Compound & Space group & Functional & Result \\
\hline
orthorhombic PuPt2GeH & Cmcm, No. 63 & r2SCAN meta-GGA & worst-axis resistivity scaling figure of merit ρ0 × λ 53.8 ×10⁻¹⁶ Ω m² \\
monoclinic InIrO4 & P21/c, No. 14 & r2SCAN meta-GGA & worst-axis resistivity scaling figure of merit ρ0 × λ 154 ×10⁻¹⁶ Ω m² \\
tetragonal MgPd5Ag4 & P4/mmm, No. 123 & r2SCAN meta-GGA & worst-axis resistivity scaling figure of merit ρ0 × λ 16.4 ×10⁻¹⁶ Ω m² \\
Nb2NiTe6 & C2/m & r2SCAN+rVV10 & worst-axis resistivity scaling figure of merit ρ0 × λ 256 ×10⁻¹⁶ Ω m² \\
monoclinic Sr8Zn2Ga & C2/m, No. 12 & r2SCAN meta-GGA & worst-axis resistivity scaling figure of merit ρ0 × λ 67.1 ×10⁻¹⁶ Ω m²; spin polarization P of the electric current -92 % \\
tetragonal Sc3PdAl2 & P4/mmm, No. 123 & r2SCAN meta-GGA & worst-axis resistivity scaling figure of merit ρ0 × λ 26.5 ×10⁻¹⁶ Ω m² \\
hexagonal LaZn2Ga & P63/mmc, No. 194 & r2SCAN meta-GGA & worst-axis resistivity scaling figure of merit ρ0 × λ 36.5 ×10⁻¹⁶ Ω m² \\
Fe2RhIr9 & P4/mmm & r2SCAN meta-GGA & worst-axis resistivity scaling figure of merit ρ0 × λ 14.0 ×10⁻¹⁶ Ω m² \\
trigonal Sc3Cu8In & P3m1, No. 156 & r2SCAN meta-GGA & worst-axis resistivity scaling figure of merit ρ0 × λ 21.5 ×10⁻¹⁶ Ω m² \\
tetragonal Ba2FeReO6 & I4/mmm, No. 139 & r2SCAN+U & worst-axis resistivity scaling figure of merit ρ0 × λ 52.8 ×10⁻¹⁶ Ω m²; spin polarization P of the electric current -100 % \\
tetragonal Sc3Ag2Zn & P4/mmm, No. 123 & r2SCAN meta-GGA & worst-axis resistivity scaling figure of merit ρ0 × λ 12.1 ×10⁻¹⁶ Ω m² \\
tetragonal NiRu4Ir4 & I4/mmm, No. 139 & r2SCAN meta-GGA & worst-axis resistivity scaling figure of merit ρ0 × λ 9.91 ×10⁻¹⁶ Ω m² \\
tetragonal Ag2MnAsSe4 & I-4, No. 82 & r2SCAN+rVV10 & worst-axis resistivity scaling figure of merit ρ0 × λ 412 ×10⁻¹⁶ Ω m²; spin polarization P of the electric current 80 % \\
tetragonal Sr2Rh4ZnAs3 & P-4m2, No. 115 & r2SCAN meta-GGA & worst-axis resistivity scaling figure of merit ρ0 × λ 19.6 ×10⁻¹⁶ Ω m² \\
monoclinic HfTi6Mn2 & C2/m, No. 12 & r2SCAN meta-GGA & worst-axis resistivity scaling figure of merit ρ0 × λ 33.9 ×10⁻¹⁶ Ω m² \\
tetragonal Sc5Mg2Pd2Pt & P4/mbm, No. 127 & r2SCAN meta-GGA & worst-axis resistivity scaling figure of merit ρ0 × λ 22.9 ×10⁻¹⁶ Ω m² \\
orthorhombic Mg3Au3Ga8 & Immm, No. 71 & r2SCAN meta-GGA & worst-axis resistivity scaling figure of merit ρ0 × λ 26.9 ×10⁻¹⁶ Ω m² \\
monoclinic Ag3Au6Ga & P21/m, No. 11 & r2SCAN meta-GGA & worst-axis resistivity scaling figure of merit ρ0 × λ 14.9 ×10⁻¹⁶ Ω m² \\
hexagonal Sc3Ru3GeP2 & P-62m, No. 189 & r2SCAN meta-GGA & worst-axis resistivity scaling figure of merit ρ0 × λ 116 ×10⁻¹⁶ Ω m² \\
orthorhombic TaNb2Rh & Ama2, No. 40 & r2SCAN meta-GGA & worst-axis resistivity scaling figure of merit ρ0 × λ 17.1 ×10⁻¹⁶ Ω m² \\
Fe2AsTe3 & Pm & r2SCAN meta-GGA & worst-axis resistivity scaling figure of merit ρ0 × λ 106 ×10⁻¹⁶ Ω m²; spin polarization P of the electric current 42 % \\
rhombohedral Ni2PtSi4 & R-3m, No. 166 & r2SCAN meta-GGA & worst-axis resistivity scaling figure of merit ρ0 × λ 24.9 ×10⁻¹⁶ Ω m² \\
orthorhombic CeIrH3 & Cmcm, No. 63 & r2SCAN meta-GGA & worst-axis resistivity scaling figure of merit ρ0 × λ 269 ×10⁻¹⁶ Ω m²; spin polarization P of the electric current -31 % \\
SrPt2In & R-3m & r2SCAN meta-GGA & worst-axis resistivity scaling figure of merit ρ0 × λ 59.2 ×10⁻¹⁶ Ω m² \\
TiCrAs2 & P-3m1 & r2SCAN meta-GGA & worst-axis resistivity scaling figure of merit ρ0 × λ 43.8 ×10⁻¹⁶ Ω m² \\
Sc5TiZn4 & P4/mmm & r2SCAN meta-GGA & worst-axis resistivity scaling figure of merit ρ0 × λ 56.9 ×10⁻¹⁶ Ω m² \\
orthorhombic Y2ScRhGa3Ge2 & Amm2, No. 38 & r2SCAN meta-GGA & worst-axis resistivity scaling figure of merit ρ0 × λ 38.2 ×10⁻¹⁶ Ω m² \\
orthorhombic Cu9Ag & Pmmm, No. 47 & r2SCAN meta-GGA & worst-axis resistivity scaling figure of merit ρ0 × λ 8.23 ×10⁻¹⁶ Ω m² \\
tetragonal Sr2Pd4In3Sb & P-4m2, No. 115 & r2SCAN meta-GGA & worst-axis resistivity scaling figure of merit ρ0 × λ 49.1 ×10⁻¹⁶ Ω m² \\
orthorhombic Mg5Ni6In & Cmmm, No. 65 & r2SCAN meta-GGA & worst-axis resistivity scaling figure of merit ρ0 × λ 13.3 ×10⁻¹⁶ Ω m²; spin polarization P of the electric current 49 % \\
monoclinic Hf4Ni2AsP & Pm, No. 6 & r2SCAN meta-GGA & worst-axis resistivity scaling figure of merit ρ0 × λ 48.7 ×10⁻¹⁶ Ω m² \\
orthorhombic Sr2CuZrS5 & Cmc21, No. 36 & r2SCAN meta-GGA & worst-axis resistivity scaling figure of merit ρ0 × λ 873 ×10⁻¹⁶ Ω m² \\